## monoclinic PdFeAs₃Se (P2₁, No. 4)
PBEsol results
net magnetic moment μ: 0.0 μB/atom

## monoclinic Sr₁₀Ni₅O₁₉ (strontium nickel oxide) (C2/m, No. 12), (100) surface
r²SCAN results
surface formation energy: 0.6 J/m^2